First-principles data

Task: estimate the DFT-PBE result for chalcopyrite AgAlSe₂ (I4̄2d) (at 6 GPa).
Answer: relative change in volume ΔV/V_0 -8.760 %

Task: estimate the PBE+D3(BJ) result for HfSn₃S₇Se (P3m1) (at 6 GPa).
Answer: relative change in volume ΔV/V_0 -11.38 %

Q: What does DFT-PBEsol give for Sr₂GeMnO₆ (P3̄m1) (at 6 GPa) (remark: not the ground state)?
A: The relative change in volume ΔV/V_0 is -5.493 %.

Task: estimate the DFT-r2SCAN result for GaBN₂ (R3m) (at 5 GPa).
Answer: relative change in volume ΔV/V_0 -1.931 %